Calculated properties

PBE gives orthorhombic lead zirconium oxide PbZrO3 (Pnma, No. 62) (remark: doubtful: it includes the strain energy of another functional's geometry) an energy relative to the Amm2 phase of 5.65 meV atom⁻¹.
r2SCAN predicts that tetragonal barium strontium zirconium oxide BaSrZr2O6 (P4/mmm, No. 123) has an energy relative to the Amm2 phase of -0.01 meV atom⁻¹.
rSCAN gives rhombohedral lead zirconium titanium oxide Pb2ZrTiO6 (R3m, No. 160) (remark: doubtful: it includes the strain energy of another functional's geometry) an energy relative to the Amm2 phase of 2.16 meV atom⁻¹.
WC gives rhombohedral BaTiO3 (R3m) (remark: doubtful: it includes the strain energy of another functional's geometry) an energy relative to the Amm2 phase of -0.61 meV atom⁻¹.